a-SiO2 slab with 4.1 surface OH per nm², bis(tert-butylimido)bis(dimethylamido)molybdenum adsorbed on a full inhibitor layer of (dimethylamino)trimethylsilane (bound by SiMe3(NMe2) + H* → SiC3H9* + C2H7N; 2.8 per nm²), simulation cell cross-section 1.45 nm² by rev-vdW-DF2//r2SCAN+rVV10 (remark: not checked against measurements; one patch of a glass that a learned potential made; the slab has a lower form) -> energy change on adsorption of the intact molecule (negative if bound) -0.54 eV
a shorted capacitor of tetragonal (P4mm) PbTiO3 (001) between Pt(001) electrodes, 21 cation planes thick, ending in PbO, fcc Pt strained to fit the film, abrupt single-domain model, planes counted from the interface that the polarization points away from by r2SCAN+rVV10 (remark: not checked against measurements) -> average cation Bader charge in cation layer 19 1.43 e, average cation Bader charge in cation layer 20 2.29 e, average cation Bader charge in cation layer 21 1.16 e
amorphous MoO3 with 4.1 OH per nm² (a model of molybdenum's native oxide), reaction Ru(tmm)(CO)3 → Ru(tmm)(CO)2* + CO (Ru(tmm)(CO)3 = tricarbonyl(trimethylenemethane)ruthenium) at a full inhibitor layer of acetic acid (bound by AcOH + OH* → C2H3O2* + H2O; 4.1 per nm²), 1.46 nm² cell by optB88-vdW//r2SCAN+rVV10 (remark: not checked against measurements; from a constrained structure, not a true saddle; one patch of a glass that a learned potential made; the reference layer relaxed to a lower form) -> transition-state level, with the zero of energy at the separated reactants 0.95 eV, E_TS(inhibited) − E_TS(uninhibited), each at its best site 0.05 eV
W_6 on single-layer WS2, no chemical reaction with the support by PBEsol (remark: the same calculation in r2SCAN+rVV10 missed its lab check) -> energy of the heaped or upright form less the flat-lying form -3.57 eV
chlorinated α-Al2O3(0001), with 5.1 terminal Cl and 5.1 bridging OH per nm², surface Cl atom (bonded to Al; level with the surface's top heavy atom; one of 7 alike) by PBEsol ΔSCF on r2SCAN+rVV10 geometries (remark: its lab check passed, but had no case like this) -> Cl 2p3/2 binding energy (referenced to the vacuum level, calibrated to one measured line) 205.57 eV
the gas-phase reaction HfMe4 + HF → HfMe3F + CH4 by r2SCAN-D4//PBE0-D3(BJ) -> ΔH(298 K) of reaction -242.7 kJ/mol
cleavage of Al(C2H5)F* into AlF* and C2H5* on γ-TiAl(110) terminated by Al by harmonic transition-state theory on RPBE//rev-vdW-DF2 -> log10(k_1/s⁻¹), forward step, T = 200 °C 7.2, log10(k_1/s⁻¹), forward step, T = 300 °C 8.2, log10(k_1/s⁻¹), forward step, T = 400 °C 8.9, lg(k_rev/s⁻¹) at 300 °C, site-normalised, unit coverages 11.4
IGZO (InGaZnO4) (#10), fluorine interstitial defect, ordered-cation model, N↑ − N↓ equivalent to 1 μB at q = 0 and 0 μB at q = -1 by DD-r2SCAN (remark: the carrier changes its orbital on the way; one vibration describes it poorly; such barriers missed their lab check, and real ones can be far lower) -> classical electron trapping barrier from configuration-coordinate potential energy curves, defect charge 0 before capture 0.04 eV, Marcus barrier for conduction-band electron capture by the 0 charge state 0.15 eV, Marcus barrier for hole capture in charge state -1 0.00 eV
ion-pair production in the gas phase (e + CBrI2 → CBrI⁺ + I⁻ + e) by B2GP-PLYP-D3(BJ)//ωB97X-D3(BJ) (remark: not checked against measurements) -> thermochemical reaction threshold ΔE(0 K) 7.30 eV
gas-phase ion-pair formation e⁻ + Ta(NtBu)(NH2)2 → Ta(NH2)2⁻ + NtBu⁺ (rearranged) + e⁻ by r2SCAN-D4//ωB97X-D3(BJ) (remark: not checked against measurements) -> thermochemical reaction threshold ΔE(0 K) 11.75 eV
polar orthorhombic (Pca21) HfO2, stress-free, single domain, axis 1 the long one and 3 along the polarization as counted from fluorite by r2SCAN (remark: not checked against measurements) -> piezoelectric tensor element e33 -1.27 C/m², piezoelectric tensor element e31 -1.81 C/m², piezoelectric tensor element e32 -1.45 C/m², piezoelectric tensor element e15 -0.29 C/m², piezoelectric tensor element e24 0.63 C/m²
interstitial N at the coincidence interface of tetragonal MoSi2(110) with Ru(0001), A = 1.24 nm² per solute, coincidence lattice of 7:19 surface meshes, azimuthal rotation 4.2°, Ru strained by 1.6% and 1.3% by RPBE (remark: the same calculation in r2SCAN missed its lab check; an idealized interface, with no sites tried inside the Ru; the conductor would break within itself first) -> change in ideal work of separation per segregant atom, Rice-Wang thermodynamic model, segregant on the MoSi2 fracture surface (negative if embrittling) -1.95 eV
the gas-phase ion-pair formation e⁻ + Mo(cod)(CO) → Mo(cod)⁻ + CO⁺ + e⁻, cod: 1,5-cyclooctadiene by PBE0-D3(BJ)//ωB97X-D3(BJ) (remark: not checked against measurements; a ground state's spin is unsure) -> thermochemical reaction threshold ΔE(0 K) 15.09 eV
4H-silicon carbide, complex formed by a germanium dopant on a silicon site and a hydrogen interstitial defect, polytype 4H, total charge Q = +1, local symmetry Cs by r2SCAN -> H-C bond distance at the defect site 1.113 Å, total magnetic moment (spin contribution) 0 μ_B
exchange reaction MoO2Cl2(g) + Al(C2H5)3(g) → MoO2(C2H5)Cl(g) + Al(C2H5)2Cl(g) by r2SCAN-D4//ωB97X-D3(BJ) (remark: not checked against measurements) -> molar reaction enthalpy Δ_rH at T = 298 K -63.0 kJ/mol
pair of neutral Kr atoms in vacuum, lowest-energy state found, with respect to the isolated atoms by scalar-relativistic LDA (remark: the same calculation in r2SCAN missed its lab check on noble gases' repulsion below 80 eV) -> interaction energy at a separation of 0.3 Å 8279.3 eV, interaction energy at a separation of 0.35 Å 5601.9 eV, interaction energy at a separation of 0.4 Å 3884.3 eV, interaction energy at a separation of 0.45 Å 2783.8 eV, interaction energy at a separation of 0.5 Å 2070.7 eV, interaction energy at a separation of 0.6 Å 1140.4 eV
O vacancy with 2 La in place of Zr and Hf beside it near the interface of orthorhombic Hf0.5Zr0.5O2(100) on amorphous SiO2, in o-Hf0.5Zr0.5O2, 0.7 Å away from interface 1 by r2SCAN (remark: one site in one model; not checked against measurements) -> passivation reaction energy (negative if exothermic) exchanging atoms with double hcp La, hcp Zr and hcp Hf (Fermi level at mid-gap of orthorhombic Hf0.5Zr0.5O2) 0.04 eV
gas-phase reaction CH3N(CH3)CH2CH2NCH2 → CH3N(CH3)CHCH2 + CH2NH by optB88-vdW//PBE0-D3(BJ) (remark: not checked against measurements) -> enthalpy change for the reaction at 298 K 48.6 kJ/mol
disordered RuO2 layer on Ru(0001), with 3.8 OH per nm² (a model of ruthenium's native oxide), reaction Ru(tmm)(CO)3 → Ru(tmm)(CO)2* + CO (Ru(tmm)(CO)3 = tricarbonyl(trimethylenemethane)ruthenium) at a full inhibitor layer of acetic acid (bound by AcOH + OH* → C2H3O2* + H2O; 3.8 per nm²), less one molecule per cell,, surface cell area 1.57 nm², p = 10 Pa by transition-state theory on rev-vdW-DF2//r2SCAN+rVV10 (remark: not checked against measurements; from a constrained structure, not a true saddle; its electronic state is in doubt; one patch of a glass that a learned potential made; the reference layer relaxed to a lower form; the true top may be higher; with estimated vibrations) -> Arrhenius activation energy referenced to the adsorbed state at 250 °C 1.48 eV, log k (base 10, k in s⁻¹) for the surface reaction from the adsorbed state at 250 °C -1.8, log10 of the reaction probability at 250 °C -14.7
clean InN(10-10), reaction Al(CH3)3(g) → Al(CH3)2* + CH3* (dissociative adsorption; Al(CH3)2 goes to the N atom and CH3 to the In atom) at two bonded surface atoms (bare In and bare N), 1.61 nm² cell by r2SCAN+rVV10 -> formed Al-N bond length in the final state (FS) 1.82 Å, formed C-In bond length in the final state (FS) 2.17 Å
pre-reaction adduct of NH3 with the OSiH2OSiH2 ring en route to NH2SiH2OSiH2OH in the gas phase, singlet; second reactant: a molecular model of a siloxane ring of two Si; surface modeled: silica by ωB97X-D3(BJ) -> H–N separation for the bond that undergoes scission in the reaction 1.02 Å, Mayer bond order of the H–N bond broken in the reaction 0.98, Si–O separation for the bond that undergoes scission in the reaction 1.70 Å, Mayer bond order of the Si–O bond broken in the reaction 0.99, H-O bond distance (bond that forms during the reaction) 2.66 Å, H-O Mayer bond order (bond formed by the reaction) 0.00
amorphous mixed oxide of indium, gallium and zinc in the atomic proportions 2:1:3, In atom (bonded to 6 O at 2.06 to 2.38 Å), quenched sample no. 2, free of defects by r2SCAN (remark: such values missed their lab check, which had only other elements; a learned potential made the glass; the sign means little, as η is near 1) -> ¹¹⁵In nuclear quadrupole coupling constant (C_Q) -291 MHz, η_Q 0.97
elementary step CH2CH(CH2)O* + * → CH2CH(CH)O* + H* on Rh(211) by r2SCAN+rVV10//rev-vdW-DF2 (remark: the same calculation in rev-vdW-DF2 missed its lab check; the slab's lower magnetic state isn't used) -> E_TS − E_IS, with the adsorbed reactant as initial state 0.20 eV
H_i near the a-HfO2/a-Al2O3 interface, within amorphous Al2O3, 0.3 Å off interface 2, attached to 1 O in charge state q = +1, to 2 Hf in charge state q = -1 by HSE06 (remark: one site in one model; a metastable level; its depth differs with its charge; this method missed its lab check; includes rebonding) -> Franck–Condon (vertical) transition level from charge 0 to +1, above E_v of a-HfO2 0.41 eV, lattice relaxation energy following the vertical 0 → +1 transition 4.77 eV, ΔQ between the relaxed geometries of charge states +1 and 0 6.7 amu^½ Å
periodic (001) heterostructure of rutile-structured TiO2 and GeO2, repeated bilayer of 2 and 2 cation planes, free of stress, P-421m structure, ideal rutile basis ordered so that a ≤ b, constant-strain monodomain values at 0 K by PBEsol (remark: the same calculation in r2SCAN+rVV10 missed its lab check; undoped rutile TiO2 comes out much too soft) -> secant permittivity along the layer normal between ±1 MV/cm 31.1, polarization change ΔP_⊥ under 1 MV/cm applied normal to the layers 2.67 μC cm⁻², W_st (1 MV/cm, E ⊥ layers) 1.33 J/cm³
HF + SiH(SiH3)(OSiH3)2 → SiHF(OSiH3)2 + SiH4 (in water), 1 M in pure H2O, no dissociation, no explicit solvent waters by ωB97M-V/C-PCM//B3LYP-D4 (remark: checked against only a few measurements) -> reaction Gibbs energy Δ_rG at 25 °C -168.5 kJ/mol
reaction TiCpCl3* → TiCpCl2* + Cl* on Si-terminated C49-TiSi2(021) (axes a < c < b) by RPBE//rev-vdW-DF2 (remark: this method puts whole depositions too far uphill; the surface itself rearranges) -> reaction energy relative to isolated adsorbed species, without coadsorbate interactions -1.34 eV
first TS in the Si-Ge bond-breaking reaction of OH⁻(aq) with the SiGe model cluster SiH2(OH)-Ge(SiH3)3, 3 further explicit waters, etchant at 1 mol/L, direct path with no adduct; at this point: Si-O forms, Si-Ge breaks and H transfer by B3LYP-D4/C-PCM -> internuclear distance of the scissile Si–Ge bond to the leaving group 2.462 Å, magnitude of the imaginary wavenumber 141 cm-1, internuclear distance of the nascent Si–O bond 2.173 Å, angle of the bond being formed to the leaving-group bond 179 degrees
clean Ge(100)-p(2×2) surface with asymmetric dimers, C atom (in C3H8N; bonded to 3 H and N) of the adsorbed product of the step Hf(NEtMe)4 → Hf(NEtMe)3* + NEtMe*, coverage = 0.78/nm2 by HSE06 ΔSCF on r2SCAN+rVV10 geometries (remark: not checked against measurements; the product may have lower forms) -> carbon 1s core-level shift (CLS) from the C site with 3 H and one N as nearest neighbours in an isolated Hf(NEtMe)4 molecule -0.63 eV
the reaction CHCCHCHCHO* → CHCCHCHCO* + H* on Mo(110) by r2SCAN+rVV10//rev-vdW-DF2 (remark: not checked against measurements) -> reaction energy relative to isolated adsorbed species, without coadsorbate interactions -0.68 eV
SiHCl* dissociation to SiCl* + H* on Si-terminated PtSi(011) (cell axes ordered b < a < c) by optB88-vdW//rev-vdW-DF2 (remark: not checked against measurements) -> reaction energy relative to isolated adsorbed species, without coadsorbate interactions -0.42 eV
amorphous In-Ga oxide (In:Ga = 1:5), Ga atom (bonded to 4 O at 1.80 to 1.88 Å) (the higher in coupling of 2 such), defect-free, quenched sample 1 by r2SCAN (remark: such values missed their lab check; a learned potential made the glass) -> ⁷¹Ga QCC (C_Q) -16.0 MHz, η_Q 0.71